DFT results

formula  symmetry  case  method  remark  base-10 logarithm of the permeability in atoms per meter per second at 100 °C  base-10 logarithm of the permeability in atoms per meter per second at 400 °C  base-10 logarithm of the permeability in atoms per meter per second at 800 °C
CoSi  P213  He migration by the interstitial mechanism, under 1 bar of He, as if the solution stayed dilute and no compound formed  RPBE + harmonic transition-state theory on rescaled r2SCAN geometries and vibrations  not checked against measurements  -66.2  -29.7  -12.8